tetragonal Cs2SnCl3Br (I4mm, #107) by r²SCAN -> volume per atom 39.1 Å³/atom
trigonal RbKTeF6 (P3, #143), neutral Cu interstitial, 27-atom simulation cell by HSE06 (remark: doubtful) -> computed largest energy gap near the Fermi level 2.776 eV
orthorhombic calcium hafnium sulfide (Pnma, #62), (1 0 0)-oriented surface, 10.4 Å thick film by HSE06 -> mean NN distance 2.516 Å, slab thickness d between the centres of the outermost atoms 9.313 Å, shortest interatomic distance 2.341 Å
MoPt4Ni3 (C2/m), Co substituting for Ni (next to 4 Mo and 8 Pt), 1 in 12 by HSEsol (remark: doubtful: the cells may be in different spin or electronic states, so their differences needn't come from the stated change) -> density of states within about 0.4 eV of the Fermi energy 0.356 states/eV per atom, spin polarization P close to the Fermi level -0.16 %, total spin magnetic moment of the cell 18.13 μ_B
orthorhombic Fe6PdNi5 (Cmmm, #65), (0 1 0)-oriented surface, 10.6 Å thick film by HSE12s -> E_vac − E_F 4.15 eV
monoclinic ScZrCoSi2 (C2/m, #12), (0 1 0)-oriented surface, 7.7 Å thick film by r²SCAN -> mean NN distance 2.414 Å, slab thickness d between the centres of the outermost atoms 6.461 Å, shortest interatomic distance 2.152 Å
TaWSi4 (P4/mmm), (101) surface, 12.0 Å film by LDA -> computed electronic band gap 0.00 eV
La2LuScO6 (P-6m2), (11-20) surface, 7.5 Å film by HISS -> computed minimum direct energy gap 4.850 eV
MoW3Te8 (Pm) by HSE06+D3(BJ) -> heat of formation -0.18 eV per atom
tetragonal FeCoGa (I4mm, #107), (1 0 0)-oriented surface, 5.7 Å thick film by r²SCAN -> net magnetization 1.45 μB/atom
MgZnW2N4 (Imm2) by evGW0@r2SCAN -> computed electronic band gap 1.11 eV
Mg2BN2Br, thin film exposing the (010) face, approximately 10 Å thick, with P on the outermost B sites by WC -> E_vac − E_VBM 4.74 eV
tetragonal La2Pt4NiGa3 (P-4m2, #115), neutral Ni on the Pt site (site 3 of 3), 30-atom simulation cell by HISS -> density of states within about 0.4 eV of the Fermi energy 0.389 states/eV per atom
orthorhombic CsUAuTe3 (Cmcm, #63), (1 1 0)-oriented surface, 4.2 Å thick film by HSE06 -> computed electronic band gap 1.69 eV
Hf3MnN (Cmcm), (110) surface, 9.3 Å film by PBEsol -> surface energy per unit area 2.26 J/m2
orthorhombic Si5C (Cmc2_1, #36), neutral C vacancy, 60-atom simulation cell by GFN1-xTB (tight binding) -> density of states within about 0.4 eV of the Fermi energy 0.159 states/eV per atom
LaPdSn (P-62m), (10-10) surface, 19.7 Å film by r2SCAN+SOC -> E_vac − E_F 2.69 eV
monoclinic Y2Pt6Al (C2/m, #12), (0 0 1)-oriented surface, 12.0 Å thick film by r2SCAN+SOC -> density of states within about 0.2 eV of the Fermi energy 0.441 states/eV per atom
tetragonal LaYAgAl (P4mm, #99), (1 1 0)-oriented surface, 10.1 Å thick film by r²SCAN -> E_vac − E_F 3.09 eV
Sc3AgAl3Ge2 (P-62m) by r²SCAN -> a-axis lattice constant 6.757 Å, unit cell dimension c 4.086 Å, crystal density 4.820 g/cc, mean NN distance 2.679 Å, shortest interatomic distance 2.604 Å
orthorhombic VBiO3 (Pnma, #62), (1 0 0)-oriented surface, 5.6 Å thick film by r2SCAN+rVV10 -> surface energy per unit area 1.04 J/m2
Cd2SiGeP2As2 (P1) by HSE06 -> crystal density 4.811 g/cc, mean NN distance 2.371 Å, avg. distance from Si to its 4 NNs 2.308 Å, avg. distance from Ge to its 4 NNs 2.388 Å
trigonal SnNb2MoS8 (P3m1, #156), neutral S vacancy (site 7 of 8), 36-atom cell, chemical potentials of the pure elements by HSE06 (remark: doubtful: it includes the strain energy of another functional's geometry) -> formation energy 2.80 eV
LaZnSi (P63/mmc), (11-20) surface, 4.2 Å film by HSE12s -> density of states within about 0.2 eV of the Fermi energy 0.847 states/eV per atom
HfTa4C5 (I4/m), (100) surface, 10.6 Å film by PET-OMat-S (machine-learned potential) -> surface energy per unit area 1.93 J/m2
hexagonal YPtSn (P-62m, #189) by HSE06 -> density of states within about 0.2 eV of the Fermi energy 0.255 states/eV per atom
tetragonal Ca2IrCuN (P4/mmm, #123), neutral Ca vacancy, 30-atom cell, chemical potentials of the pure elements by PBEsol -> formation energy 2.56 eV
trigonal SrZn2Sb2O8 (P-3, #147) by r²SCAN -> heat of formation -1.76 eV per atom
tetragonal TiPt3 (I4/mmm, #139), (1 0 0)-oriented surface, 5.8 Å thick film by HSE06 (remark: doubtful: it includes the strain energy of another functional's geometry) -> surface energy per unit area 2.54 J/m2
monoclinic Na6CdGe2 (C2/m, #12), neutral Ge vacancy, 36-atom cell, chemical potentials of the pure elements by PBEsol (remark: doubtful: the cell isn't fully relaxed) -> formation energy 1.10 eV
Ti6CN2 (P42/mnm), (001) surface, 9.1 Å film by HSE06 -> E_vac − E_F 2.97 eV
orthorhombic Sc7Co2Se2 (Imm2, #44) by MACE-MPA-0 (machine-learned potential) -> heat of formation -0.77 eV per atom